First-principles data

a-SiO₂ surface, OH coverage 4.1 nm⁻², etch step (*O)SiF3 + H2O(g) → *OH + SiF3(OH)(g) (H2O breaking the last Si-O back bond; once the site has reacted with 1 HF), four-coordinate silicon site, initial bond distances 1.56, 1.57 and 1.57 Å to fluorine and 1.59 Å to oxygen, 1.45 nm² cell
functional: rev-vdW-DF2//r²SCAN+rVV10
remark: not checked against measurements; one patch of a glass that a learned potential made; one site of one small amorphous model; the surface is metastable, as it has a lower form
ΔE_ads before reaction (negative if bound): -0.75 eV
ΔE_r from isolated reactants to desorbed products: 0.24 eV
most favorable ΔE_r among the sites examined, with reactants and products both at infinite separation: 0.11 eV
energy of the adsorbed products relative to the separated reactants, before desorption: -0.64 eV
energy to desorb the gaseous product: 0.88 eV

Si(100)-(2×1) with H-Si-Si-H surface dimers, reaction Si-H* + SiMe3(NMe2) → Si-NMe2* + SiHMe3 (ligand's swap with surface hydrogen), 1.18 nm² slab cell
functional: HSE06-D3(BJ)//r²SCAN+rVV10
remark: not checked against measurements
adsorption energy of the reactant before it reacts (negative values mean binding): -0.56 eV
reaction energy after desorption of the gaseous product, relative to the separated reactants: -0.09 eV
E(adsorbed products) − E(separated reactants), before desorption: -0.47 eV
desorption energy of the volatile product: 0.38 eV

H-terminated Si(001)-(2×1) apart from the reaction site, with one Sb atom in the nearest equivalent top-layer site not bonded to the reaction site, reaction SiHCl3(g) → SiHCl2* + Cl* (dissociative adsorption) at the two atoms of one dimer (bare Si and bare Si), no H bonded to Sb, surface unit cell of 2.36 nm²
functional: rev-vdW-DF2//r²SCAN+rVV10
remark: not checked against measurements
adsorption energy of the reactant before it reacts (negative values mean binding): -0.40 eV
reaction energy relative to the separated reactants: -2.29 eV

bare anatase TiO₂(101), etch step *TiCl + HCl(g) → *TiCl-Cl + H (on 1 O) (HCl splitting its H-Cl bond; once the site has reacted with 1 HCl), lateral cell area of 1.16 nm²
functional: ωB97M-V//r²SCAN+rVV10
remark: not checked against measurements
ΔE_ads before reaction (negative if bound): -0.64 eV